Calculated properties

Rh(111) with an adatom, reaction Rh* + 3 HCOOH(g) → Rh(HCOO)3(g) + 1.5 H2(g) at the added Rh atom (originally bonded to 3 Rh), 1.55 nm² surface cell by RPBE//r2SCAN+rVV10 (remark: not checked against measurements; its electronic state is in doubt; r2SCAN+rVV10's magnetism here may be an artefact) => energy change of the overall reaction per etched atom 1.07 eV
fluorinated α-Al2O3(0001), with 15.3 F per nm², reaction Al* + 3 F* + 3 SiH4(g) → Al vacancy + AlH3(g) + 3 SiH3F(g) at a top Al atom (originally bonded to 3 O and 3 F), 1.37 nm² cell by r2SCAN+rVV10 (remark: this method missed its lab check on which materials etch) => energy change of the overall reaction per etched atom 6.73 eV